Computed values

gas-phase reaction BMe(OMe)2 → BMe(OMe) + OMe by a collision-limit estimate on ωB97M(2)//PBE0-D3(BJ) (remark: not checked against measurements) => maximum possible log10 k∞ at 200 °C, k∞ in s⁻¹ -42.6, maximum possible log10 k∞ at 300 °C, k∞ in s⁻¹ -31.8, maximum possible log10 k∞ at 400 °C, k∞ in s⁻¹ -24.2
an isolated pair of neutral Al and Xe atoms, lowest electronic state found, classical scattering by the repulsive part of the potential, by centre-of-mass energy by scalar-relativistic ωB97M-V (remark: not checked against measurements) => σMT(E = 100 eV) 4.50 Å², σMT(E = 300 eV) 2.50 Å², σMT(E = 1000 eV) 1.24 Å², σMT(E = 3000 eV) 0.582 Å²
indium gallium zinc oxide (ZnInGaO4) in R3m, rhombohedral, Ta_Zn, ordered cell, q = +3, no phonon-electron scattering, isotropic average by PBEsol (partly with r²SCAN force constants) + T-matrix and Boltzmann transport (remark: the same calculation in r2SCAN missed its lab check on dopants that give free carriers; the defect's scattering is probably a little low; the real, disordered material conducts heat much less well) => lattice heat conductivity for 1 × 10¹⁷ defects per cubic centimetre at 300 K 23.2 W/mK, phonon heat conductivity for 1 × 10¹⁸ defects per cubic centimetre at 300 K 23.0 W/mK, lattice thermal conductivity κl (300 K, 1e19 defects/cm³) 21.6 W/mK, κ_latt(300 K) at a defect concentration of 1×10²⁰ cm⁻³ 15.9 W/mK, 300 K lattice thermal conductivity at a defect density of 1E21 cm-3 7.95 W/mK
gas-phase dissociative ionization e⁻ + nBuOH → nPr + CH2OH⁺ + 2 e⁻, parent molecule: 1-butanol by ωB97M-V//ωB97X-D3(BJ) => thermodynamic energy threshold E_thr at 0 K 11.09 eV
the gas-phase dissociation CuCp → Cu + Cp by PBE0-D3(BJ)//ωB97X-D3(BJ) (remark: not checked against measurements) => bond dissociation energy (BDE) at 0 K 2.14 eV
4H-silicon carbide, Ca_i migration, path: the lowest for long-range travel within one plane, charge +2 by DFT (r2SCAN) (remark: a rival form or path lies close; not checked against measurements) => activation volume for migration (positive when the barrier increases with pressure) 4.9 Å^3, slope of migration energy vs. tensile biaxial strain in the (001) plane 37 meV/%, lowest (signed) strain coefficient of the migration energy among orientations, under uniaxial tension along [100] 13 meV/%, (∂Em/∂ε)_max over orientations, uniaxial stress along [100], tension positive 15 meV/%
(3-aminopropyl)triethoxysilane adsorbed on amorphous Al2O3 with 7.2 OH per nm², molecular adsorption, coverage 0.45 nm⁻² by RPBE-D3//r²SCAN+rVV10 (remark: not checked against measurements; one small patch, and a learned potential made the glass; the surface is metastable, as it has a lower form) => adsorption energy (negative if bound) -2.20 eV
Si2H6 adsorbed on Ni-terminated δ-Ni2Si(100) (axes b < a < c) by detailed balance with unit sticking on r²SCAN+rVV10//rev-vdW-DF2 (remark: the same calculation in rev-vdW-DF2 missed its lab check on binding energies) => desorption rate constant at 200 °C, log10(k/s⁻¹) -19.0, desorption rate constant at 300 °C, log10(k/s⁻¹) -12.5, desorption rate constant at 400 °C, log10(k/s⁻¹) -8.0
monoclinic zirconia in P21/c, monoclinic, N_i, charge -2, spin 1/2, about C1 symmetry, nucleus: O with 4 Zr at 2.14 to 2.28 Å, 2.89 Å from the atom with the most spin by hybrid DFT (HSE06) (remark: this charge is never the stable one) => ¹⁷O HFC principal value Aii (lowest in magnitude) -2.60 MHz, ¹⁷O A-tensor eigenvalue of intermediate magnitude -2.75 MHz, ¹⁷O principal hyperfine coupling constant (largest in magnitude) -7.52 MHz, core-polarisation term of the isotropic ¹⁷O HFCC 1.03 MHz
reaction of HF with GeH2(SiH3)–SiH3 (model compound for SiGe) that cleaves the Ge–Si linkage in aqueous solution, 3 more waters included explicitly, 1 mol dm⁻³ etchant, proceeds directly with no adduct by DLPNO-CCSD(T)/CBS//B3LYP-D4 plus ωB97M-V/SMD solvation (remark: this method missed its lab check) => ΔG of the reactant complex vs. separated reactants (25 °C) 31.4 kJ mol⁻¹, Gibbs energy of the transition state relative to the separated reactants (Ge-F forms, Ge-O forms, Ge-Si breaks and H transfer, 25 °C) 192.5 kJ/mol, G(product complex) − G(separated reactants) at 25 °C 31.1 kJ mol⁻¹
surface-bound CH3C(O)CHCCH2 on PtSi (011) in the b < a < c axis setting, Si-terminated by r²SCAN+rVV10//rev-vdW-DF2 (remark: the same calculation in rev-vdW-DF2 missed its lab check) => adsorption energy E_ads (negative = bound) -3.77 eV, formation energy relative to CH4(g), H2O(g) and H2(g) 4.34 eV
the gas-phase dissociative electron attachment e⁻ + GeMe3(StBu) → GeMe2(StBu) + CH3⁻ by PBE0-D3(BJ)//ωB97X-D3(BJ) (remark: not checked against measurements) => thermodynamic energy threshold E_thr at 0 K 3.26 eV
aqueous conversion of [Sb(H2SiO4)(OH)2(H2O)]⁻ (seesaw, singlet, ligand bound by 1 O, protonated at O ×2) to [Sb(H2SiO4)(OH)2]⁻ (trigonal pyramidal, singlet, ligand bound by 1 O, protonated at O ×2), balanced by liquid water; ligand, in any protonation state: silicate by PBE0-D3(BJ)/SMD//B3LYP-D4 with no outer waters (remark: not checked against measurements) => ΔG°(25 °C) 1.6 kJ mol⁻¹
clean W(110) surface, reaction Hf(MeCp)2Me(OMe) → C14H19HfO* + H* (by C-H scission; Hf(MeCp)2Me(OMe) = methoxo(methyl)bis(methylcyclopentadienyl)hafnium) at a full inhibitor layer of aniline (bound by aniline → C6H6N* + ½ H2; 2.0 per nm²), supercell area 1.48 nm², p_gas = 10 Pa by transition-state theory on rev-vdW-DF2//r²SCAN+rVV10 (remark: not checked against measurements; with estimated vibrations) => activation energy of the reaction from the adsorbed state, from the local Arrhenius slope at 250 °C 0.53 eV, log10 of the rate constant from the adsorbed state in s⁻¹ at 250 °C 5.6, log10 of the backward rate constant (s⁻¹) at 250 °C 6.4, log10 of the reactive sticking probability at 250 °C -5.3
acid dissociation [Co(CH2N5)(H2O)5]⁺(aq) ⇌ [Co(CH2N5)(OH)(H2O)3](aq) + H2O + H⁺(aq), ligand, in any protonation state: 5-aminotetrazolate by ωB97M-V/SMD//B3LYP-D4 with 12 explicit outer waters (remark: this method missed its lab check; the method's mean absolute error on like measurements is 1.6 log units) => −log Ka at 25 °C 12.5, standard molar Gibbs energy of reaction at 25 °C 71.2 kJ mol⁻¹
Si0.5Ge0.5(100)-(2×1):H with one H per dimer atom, F atom (in C2H2F3O2; bonded to C; one of 3 alike) of reacted CF3COOH (turned into C2H2F3O2 (with H from the slab, on Si)), surface concentration Γ = 0.82 nm⁻² by HSE06 ΔSCF on r²SCAN+rVV10 geometries (remark: not checked against measurements; one random arrangement of the alloy; other products may be lower) => F 1s core-electron binding energy shift (ΔCEBE) relative to F bound to C in an isolated CF3COOH molecule -1.67 eV
gas-phase dissociative electron attachment e⁻ + Mg(OH)(OEt) → Mg(OEt)⁻ + OH by B2GP-PLYP-D3(BJ)//ωB97X-D3(BJ) (remark: not checked against measurements) => thermodynamic energy threshold E_thr at 0 K 3.48 eV
initially bare Si(100), with buckled dimers (p(2×2)), after adsorbing 8.5 Cl per nm², reaction Cl(g) → Cl(surface), 1.18 nm² cell by r²SCAN+rVV10 (remark: this method missed its lab check on metals; a rebuilt layer, which a real surface needn't reach) => average reaction energy from zero to this coverage -3.78 eV
layered hexagonal (held flat) GaN with Y on 33.3% of the cation sites, clamped to the wurtzite phase's (0001) plane at 0% biaxial strain, one quasi-random Ga32Y16N48 cell by r²SCAN+rVV10 => ECN(Ga) 3.2, mean Ga bond length 1.895 Å, ECN(Y) 4.1, mean Y bond length 2.208 Å, ECN(N) 2.9, mean N bond length 1.941 Å
surface reaction CHCHCHC_ads → CHCHC_ads + CH_ads over Ru(0001) by harmonic transition-state theory on optB88-vdW//rev-vdW-DF2 (remark: the same calculation in rev-vdW-DF2 missed its lab check on barriers) => base-10 logarithm of the forward reaction rate constant in s⁻¹ at 200 °C 4.3, base-10 logarithm of the forward reaction rate constant in s⁻¹ at 300 °C 5.8, base-10 logarithm of the forward reaction rate constant in s⁻¹ at 400 °C 6.9, log₁₀(k_−1/s⁻¹), reverse step, per site with θ = 1 for each reacting adsorbate, T = 300 °C 4.9
amorphous In2O3, O atom (neighbours In at 2.10 Å (which has 5 O), In at 2.17 Å (5 O), In at 2.27 Å (5 O), In at 2.39 Å (6 O); 2.72 Å from the defect) at an O vacancy (charge 0; the missing O was bonded to 4 In; nearest metals In at 2.0 Å, In at 2.0 Å, In at 2.4 Å, In at 2.7 Å and In at 4.0 Å), 1 eV broadening, energy scale calibrated to ZnO's measured peak by LAK with a full core hole on r²SCAN geometries (remark: not checked against measurements; a learned potential made the glass; it may ionize in a larger cell) => O K-edge absorption cross section at the 1st of 3 peaks 1.14 Mb, O K-edge XANES peak height (absolute cross section, 2nd of 3 peaks) 0.62 Mb, photoabsorption cross-section σ at the 3rd of 3 O K-edge peaks 0.36 Mb
B-doped wurtzite GaN with B on 4.17% of cation sites, (0001)-oriented film at +1% biaxial strain, single Ga46B2N48 special quasirandom structure, monodomain by DFT (r2SCAN) (remark: the same calculation in r2SCAN+rVV10 missed its lab check) => effective piezoelectric coefficient d33,f of a clamped film along the film normal 2.05 pm/V
Ca2MgPd2 in Immm, (110) top surface, current in that plane and perpendicular to [1-11], single crystal with fully diffuse surfaces by r²SCAN + a Boltzmann size-effect model (remark: not checked against measurements; its bulk resistivity comes from a calculation that missed its lab check) => 295 K resistivity of a square nanowire, 5 nm × 5 nm cross-section 42.5 μΩ·cm, 295 K resistivity of a square nanowire, 10 nm × 10 nm cross-section 24.9 μΩ·cm, 295 K resistivity of a square nanowire, 20 nm × 20 nm cross-section 16.0 μΩ·cm
In-Ga-Zn oxide (amorphous, 1:1:4 metal atomic ratio), Zn atom (with a share of the trapped electrons; neighbours O at 1.92 and 1.99 Å; nearest metal In at 2.63 Å; 1.77 Å from the defect) at an O vacancy holding one H (charge -1; as H on metal; the missing O was bonded to 1 In and 3 Zn; nearest metals Zn at 1.6 Å, Zn at 1.8 Å, In at 2.0 Å, Zn at 2.1 Å and Zn at 3.5 Å) by HSE06 ΔSCF on r²SCAN geometries (remark: not checked against measurements; a learned potential made the glass; it may ionize in a larger cell; metals trap two of the electrons, and in HSE06 such forms are almost never as stable as charge +1; without the cell's charged background, about 0.2 eV higher per unit of positive charge) => Zn 2p core-level binding energy shift relative to the Zn average in the defect-free film 0.22 eV